First-principles data

Calculations on substitutional Pd on the Al site (PdAl) (12-fold site) in ε-Al$_{8}$Fe$_{5}$ (on 1 of 16 sublattice sites) with LDA yield an average DOS within approximately ±0.4 eV of the Fermi level of 0.638 states/eV per atom, a spin polarisation near the Fermi level of -27.07 % and a maximum local spin moment of 1.818 Bohr magnetons.